[r²SCAN] In2Ga2P2SbAs (space group Pm): calculated band gap = 0.32 eV
[DFT-LDA] delafossite CuInO2, Co substitutional on Cu (Co_Cu), 1 in 7: total magnetization of the cell = 2.074 Bohr magnetons, maximum site-projected spin moment = 1.950 Bohr magnetons
[PBE+D3(BJ)] ordered In0.5Ga0.5N (space group Cm, #8): electron effective mass m* = 0.06 m_0
[GGA-PBE] intermetallic NiAg3 (space group P4/mmm, #123), (1 1 0)-oriented surface, 4.0 Å film (remark: doubtful): D(E) averaged from about 0.2 eV below to about 0.2 eV above EF = 1.075 states/eV per atom